compound, system, method, remark, result
"SiHF₂-SiH₃ + HO₂⁻ reaction in water (Si–Si bond oxidation, silicon cluster model)", "3 further explicit waters, etchant at 1 mol/L, multistep oxidation", ωB97M-V/C-PCM//B3LYP-D4, "this method missed its lab check; no saddle was found, so a constrained structure stands in for it; in ωB97M-V/SMD it lies below a neighboring minimum, so is no barrier from that side", "ΔG‡(TS1) vs. separated reactants (Si–O formation, 25 °C) 14.5 kJ mol⁻¹"
the aqueous cleavage of the Si-N bond of SiF3-N(SiH3)2 (a cluster model of silicon nitride) by water (helped by F⁻), "3 further explicit waters, etchant at 1 mol/L, associative path", r2SCAN-D4/SMD//B3LYP-D4, "this method missed its lab check; no saddle was found, so a constrained structure stands in for it; in ωB97M-V/SMD it lies below a neighboring minimum, so is no barrier from that side", "ΔG‡(TS1) vs. separated reactants (Si–F formation, 25 °C) 23.4 kJ mol⁻¹"
the aqueous cleavage of the Ge-Ge bond of Ge(GeH3)(OH)2-GeH3 (a cluster model of germanium) by NH2O⁻, "3 further explicit waters, etchant at 1 mol/L, associative path", ωB97M-V/C-PCM//B3LYP-D4, "this method missed its lab check; no saddle was found, so a constrained structure stands in for it", "ΔG‡(TS1) vs. separated reactants (Ge–O formation, 25 °C) 18.9 kJ mol⁻¹"
oxidation of the Ga–P bond in the GaP cluster model Ga(OH)₂(H₂O)-PH₂ by H₂O₂ in aqueous solution, "3 further explicit waters, etchant at 1 mol/L, multistep oxidation", ωB97M-V/SMD//B3LYP-D4, "this method missed its lab check; probably too high, as this functional overestimates saddles with a long O-O bond; includes the metal's uptake of water; the metal may hold too few waters", "Gibbs energy of the first transition state relative to the separated reactants (P-O forms, O-O breaks and 2 H transfers, 25 °C) 114.3 kJ/mol"
aqueous cleavage of the Ti-N bond of Ti(OOH)(OH)2-NHTi(OH)3 (a cluster model of titanium nitride in peroxide) by HO2⁻ (keeping its O-O bond), "3 further explicit waters, etchant at 1 mol/L, a path on which the metal first binds the new group", r2SCAN-D4/SMD//B3LYP-D4, "this method missed its lab check; no saddle was found, so a constrained structure stands in for it; includes the metal's uptake of water; the metal may hold too few waters; forms with a further bridge, which can be much lower, were left out", "ΔG‡(TS1) vs. separated reactants (Ti–O formation, 25 °C) -28.3 kJ mol⁻¹"
aqueous cleavage of the Si-H bond of Si-H on the dimer of a nine-atom cage cut from Si(100) and capped with H (a cluster model of silicon) by water, "3 further explicit waters, in pure water, associative path", ωB97M-V/C-PCM//B3LYP-D4, "this method missed its lab check; in ωB97M-V/SMD it lies below a neighboring minimum, so is no barrier from that side", "Gibbs activation energy ΔG‡ of TS1 measured from the separate reactants (2 H transfers with formation of the Si-O bond, 25 °C) 127.3 kJ mol⁻¹"
oxidation of the Ge–S bond in the GeS₂ cluster model GeH₂(OH)-SGeH₃ by Br₂ in aqueous solution, "3 further explicit waters, etchant at 1 mol/L, multistep oxidation", r2SCAN-D4/SMD//B3LYP-D4, "this method missed its lab check; no saddle was found, so a constrained structure stands in for it; in ωB97M-V/SMD it lies below a neighboring minimum, so is no barrier from that side", "ΔG‡(TS1) vs. separated reactants (S–Br formation, 25 °C) 32.7 kJ mol⁻¹; Gibbs energy of the fourth transition state relative to the separated reactants (Br-Br breaks, 25 °C) -25.5 kJ/mol"
the aqueous cleavage of the Sn-O bond of Sn(CH3)(OH)2-OSn(OH)2CH3 (a cluster model of a tin-oxo resist) by F⁻, "3 further explicit waters, etchant at 1 mol/L, a path on which the metal first binds the new group", ωB97M-V/C-PCM//B3LYP-D4, "this method missed its lab check; in ωB97M-V/SMD it lies below a neighboring minimum, so is no barrier from that side; includes the metal's uptake of water; the metal may hold too few waters; forms with a further bridge, which can be much lower, were left out", "ΔG‡(TS1) vs. separated reactants (Sn–F formation, 25 °C) 5.6 kJ mol⁻¹"
aqueous cleavage of the Si-Si bond of SiH2-SiH2 in the ring SiH2(SiH2)5 (a cluster model of amorphous silicon) by water, "3 further explicit waters, in pure water, associative path", ωB97M-V/C-PCM//B3LYP-D4, "this method missed its lab check; in ωB97M-V/SMD it lies below a neighboring minimum, so is no barrier from that side", "Gibbs activation energy ΔG‡ of TS1 measured from the separate reactants (2 H transfers with formation of the Si-O bond, 25 °C) 126.4 kJ mol⁻¹; G_rel of the 3rd TS (2 H transfers, T = 25 °C, separated reactants as reference) 117.4 kJ mol⁻¹"
aqueous cleavage of the Si-H bond of Si(OSiH3)(SiH3)2-H (a cluster model of silicon's native oxide) by F⁻, "3 further explicit waters, etchant at 1 mol/L, associative path", r2SCAN-D4/SMD//B3LYP-D4, "this method missed its lab check; no saddle was found, so a constrained structure stands in for it", "ΔG‡(TS1) vs. separated reactants (Si–F formation, 25 °C) 44.5 kJ mol⁻¹"
aqueous-phase Si–H hydrolysis of SiF₃-H by H2O, "3 further explicit waters, in pure water, associative path", LC-ωPBE-D3(BJ)/SMD//B3LYP-D4, "this method missed its lab check; no saddle was found, so a constrained structure stands in for it; in ωB97M-V/SMD it lies below a neighboring minimum, so is no barrier from that side", "ΔG‡(TS1) vs. separated reactants (Si–O formation, 25 °C) 24.3 kJ mol⁻¹"
Si-Ge bond-breaking step in wet etching of SiGe (modeled by the SiH₂(OH)-Ge(SiH₃)₃ cluster) by liquid water, "3 further explicit waters, in pure water, associative path", ωB97M-V/SMD//B3LYP-D4, this method missed its lab check; the vibrations don't confirm a saddle, "ΔG‡(TS1) vs. separated reactants (Si–O formation, 25 °C) 48.8 kJ mol⁻¹"
"aqueous Hf(OH)₃-OHf(OH)₃ + HF₂⁻ reaction (Hf–O cleavage, HfO₂ cluster model)", "no further explicit waters, etchant at 1 mol/L, a path on which the metal first binds the new group", ωB97M-V/SMD//B3LYP-D4, "this method missed its lab check; in ωB97M-V/SMD it lies below a neighboring minimum, so is no barrier from that side; includes the metal's uptake of water; the metal may hold too few waters; with so few waters the separated reactants lie too high, so the etchant seems too reactive; forms with a further bridge, which can be much lower, were left out", "first transition-state free energy with respect to infinitely separated reactants (hafnium–fluorine bond formation and hydrogen transfer, 25 °C) 3.3 kJ mol⁻¹"
Nb-N bond-breaking reaction in wet etching of an oxidized niobium nitride surface (modeled as the cluster NbO(OH)₂-NHNbO(OH)₂) by aqueous HF, "3 further explicit waters, etchant at 1 mol/L, a path on which the metal first binds the new group", ωB97M-V/SMD//B3LYP-D4, "this method missed its lab check; in ωB97M-V/SMD it lies below a neighboring minimum, so is no barrier from that side; the vibrations don't confirm a saddle; includes the metal's uptake of water; the metal may hold too few waters; forms with a further bridge, which can be much lower, were left out", "first transition-state free energy with respect to infinitely separated reactants (niobium–fluorine bond formation and hydrogen transfer, 25 °C) -43.1 kJ mol⁻¹"
the aqueous cleavage of the In-As bond of In(OH)2(H2O)-AsH2 (a cluster model of InAs) by H2SO4, "3 further explicit waters, etchant at 1 mol/L, its parts already together, a path on which the metal first binds the new group", ωB97M-V/C-PCM//B3LYP-D4, this method missed its lab check; a structure keeps a stray imaginary mode; includes the metal's uptake of water; the metal may hold too few waters, "ΔG‡(TS1) vs. separated reactants (In–O formation, 25 °C) -55.4 kJ mol⁻¹"
F⁻-induced scission of the Si-Cl bond of the halogen-etched Si model cluster Si(SiH₃)₃-Cl in water, "2 further explicit waters, etchant at 1 mol/L, associative path", PBE0-D3(BJ)/SMD//B3LYP-D4, "this method missed its lab check; no saddle was found, so a constrained structure stands in for it; in ωB97M-V/SMD it lies below a neighboring minimum, so is no barrier from that side", "ΔG‡(TS1) vs. separated reactants (Si–F formation, 25 °C) 28.2 kJ mol⁻¹"
"aqueous-phase reaction Ge(GeH₃)(SiH₃)(OH)-GeH₃ + HF₂⁻ (Ge–Ge cleavage, SiGe cluster model)", "3 further explicit waters, etchant at 1 mol/L, direct path with no adduct", ωB97M-V/C-PCM//B3LYP-D4, "this method missed its lab check; no saddle was found, so a constrained structure stands in for it", "Gibbs free energy change from the isolated reactants to the first transition state, where the germanium–fluorine bond forms and the germanium–germanium bond breaks, at 25 °C 122.8 kJ mol⁻¹"
"aqueous cleavage of the Si-O bond of SiH-O at a corner of the cage Si4O6, whose other corners bear H (a cluster model of hydrogen silsesquioxane) by OH⁻", "3 further explicit waters, etchant at 1 mol/L, associative path", ωB97M-V/SMD//B3LYP-D4, "this method missed its lab check; no saddle was found, so a constrained structure stands in for it", "ΔG‡(TS1) vs. separated reactants (Si–O formation, 25 °C) 43.5 kJ mol⁻¹"
the aqueous oxidation of the Si-Ge bond of Si(OSiH3)2(GeH3)-GeH3 (a cluster model of SiGe under its native oxide) by peracetic acid, "3 further explicit waters, etchant at 1 mol/L, multistep oxidation", ωB97M-V/C-PCM//B3LYP-D4, "this method missed its lab check; in ωB97M-V/SMD it lies below a neighboring minimum, so is no barrier from that side", "first transition-state free energy with respect to infinitely separated reactants (silicon–oxygen bond formation and hydrogen transfer, 25 °C) 80.7 kJ mol⁻¹"
cleavage of the Si–Si bond in the Si cluster model SiF₃-SiH₃ by aqueous F⁻, "3 further explicit waters, etchant at 1 mol/L, associative path", ωB97M-V/SMD//B3LYP-D4, "this method missed its lab check; no saddle was found, so a constrained structure stands in for it; in ωB97M-V/SMD it lies below a neighboring minimum, so is no barrier from that side", "ΔG‡(TS1) vs. separated reactants (Si–F formation, 25 °C) 31.6 kJ mol⁻¹"
oxidation of the Ge–Si bond in the SiGe cluster model GeH(SiH₃)(OH)-SiH₃ by HO₂⁻ in water, "3 further explicit waters, etchant at 1 mol/L, multistep oxidation", LC-ωPBE-D3(BJ)/SMD//B3LYP-D4, this method missed its lab check; the vibrations don't confirm a saddle, "ΔG‡(TS1) vs. separated reactants (Si–O formation, 25 °C) 28.2 kJ mol⁻¹"
"silicon nitride wet-etch step in which water, aided by H₂SO₄, cleaves the Si-N bond of the model cluster Si(OH)₃-NHSiH₃ in aqueous solution", "3 further explicit waters, etchant at 1 mol/L, its parts already together, associative path", ωB97M-V/C-PCM//B3LYP-D4, "this method missed its lab check; in ωB97M-V/SMD it lies below a neighboring minimum, so is no barrier from that side", "ΔG‡(TS1) vs. separated reactants (Si–O formation, 25 °C) 12.4 kJ mol⁻¹"
the aqueous cleavage of the Si-Br bond of SiH(SiH3)2-Br (a cluster model of silicon after a halogen's etch) by F⁻, "3 further explicit waters, etchant at 1 mol/L, associative path", ωB97M-V/C-PCM//B3LYP-D4, "this method missed its lab check; no saddle was found, so a constrained structure stands in for it", "ΔG‡(TS1) vs. separated reactants (Si–F formation, 25 °C) 38.5 kJ mol⁻¹; G_rel(TS2) at 25 °C (Si–Br bond rupture, isolated reactants = 0) -32.5 kJ mol⁻¹"
wet chemical oxidation of the Si-Si bond of Si(SiH₃)₂F-SiH₃ (Si cluster model) with aqueous H₂O₂, "3 further explicit waters, etchant at 1 mol/L, multistep oxidation", ωB97M-V/C-PCM//B3LYP-D4, "this method missed its lab check; in ωB97M-V/SMD it lies below a neighboring minimum, so is no barrier from that side", "first transition-state free energy with respect to infinitely separated reactants (silicon–oxygen bond formation and hydrogen transfer, 25 °C) 50.1 kJ mol⁻¹"
the aqueous oxidation of the Ge-Si bond of Ge(SiH3)3-SiH3 (a cluster model of SiGe) by HO2⁻, "3 further explicit waters, etchant at 1 mol/L, multistep oxidation", ωB97M-V/C-PCM//B3LYP-D4, this method missed its lab check; the vibrations don't confirm a saddle, "ΔG‡(TS1) vs. separated reactants (Si–O formation, 25 °C) 32.2 kJ mol⁻¹"
wet-etch reaction in which aqueous OH⁻ breaks the Ge-Ge bond of germanium modeled as a GeH₂(GeH₃)-GeH₃ cluster, "3 further explicit waters, etchant at 1 mol/L, direct path with no adduct", ωB97M-V/C-PCM//B3LYP-D4, this method missed its lab check; the vibrations don't confirm a saddle, "G(TS1) − G(separated reactants) for Ge–O formation, Ge–Ge cleavage and H transfer at 25 °C 80.9 kJ mol⁻¹"
aqueous-phase Si–Br hydrolysis of SiH₃-Br by H2O, "3 further explicit waters, in pure water, associative path", DLPNO-CCSD(T)/CBS//B3LYP-D4 plus ωB97M-V/SMD solvation, "this method missed its lab check; no saddle was found, so a constrained structure stands in for it; in ωB97M-V/SMD it lies below a neighboring minimum, so is no barrier from that side", "ΔG‡(TS1) vs. separated reactants (Si–O formation, 25 °C) 21.0 kJ mol⁻¹"
the aqueous cleavage of the Ge-O bond of Ge(OH)2F-OSiH3 (a cluster model of SiGe's oxide) by HF with H3O⁺, "3 further explicit waters, etchant at 1 mol/L, its parts already together, associative path", ωB97M-V/C-PCM//B3LYP-D4, "this method missed its lab check; in ωB97M-V/SMD it lies below a neighboring minimum, so is no barrier from that side", "first transition-state free energy with respect to infinitely separated reactants (germanium–fluorine bond formation and hydrogen transfer, 25 °C) 36.2 kJ mol⁻¹; Gibbs free energy of the second transition state (H transfer) relative to the separated reactants at 25 °C 27.2 kJ mol⁻¹; ΔG(TS5) vs. separated reactants (H transfer, 25 °C) 10.0 kJ mol⁻¹"
water-induced Ge–H bond scission in the Ge(GeH₃)(OH)₂–H cluster model of Ge in aqueous media, "3 further explicit waters, in pure water, associative path", PBE0-D3(BJ)/SMD//B3LYP-D4, "this method missed its lab check; in ωB97M-V/SMD it lies below a neighboring minimum, so is no barrier from that side", "Gibbs activation energy ΔG‡ of TS1 measured from the separate reactants (2 H transfers with formation of the Ge-O bond, 25 °C) 84.5 kJ mol⁻¹"
"SiH(SiH₃)F-SiH₃ + HO₂⁻ reaction in water (Si–Si bond oxidation, silicon cluster model)", "3 further explicit waters, etchant at 1 mol/L, multistep oxidation", ωB97M-V/C-PCM//B3LYP-D4, "this method missed its lab check; no saddle was found, so a constrained structure stands in for it", "ΔG‡(TS1) vs. separated reactants (Si–O formation, 25 °C) 20.3 kJ mol⁻¹"
aqueous-phase scission of the germanium–silicon bond in GeH₂(OH)-SiH₃ (a molecular model for SiGe) by the F⁻ ion, "3 further explicit waters, etchant at 1 mol/L, associative path", DLPNO-CCSD(T)/CBS//B3LYP-D4 plus ωB97M-V/SMD solvation, "this method missed its lab check; no saddle was found, so a constrained structure stands in for it", "ΔG‡(TS1) vs. separated reactants (Ge–F formation, 25 °C) 70.0 kJ mol⁻¹; G_rel(TS2) at 25 °C (Ge–Si bond rupture, isolated reactants = 0) 144.9 kJ mol⁻¹"
aqueous cleavage of the Si-O bond of SiH2(OH)-OSiH3 (a cluster model of hydrogen silsesquioxane) by acid hydrolysis with H3O⁺, "3 further explicit waters, etchant at 1 mol/L, associative path", LC-ωPBE-D3(BJ)/SMD//B3LYP-D4, "this method missed its lab check; in ωB97M-V/SMD it lies below a neighboring minimum, so is no barrier from that side; probably too high, as the hydronium must stay beside the bond", "first transition-state free energy with respect to infinitely separated reactants (silicon–oxygen bond formation and hydrogen transfer, 25 °C) 79.2 kJ mol⁻¹; free-energy change from the separated reactants to the second transition state (Si–O bond scission accompanied by hydrogen transfer) at 25 °C 75.4 kJ mol⁻¹"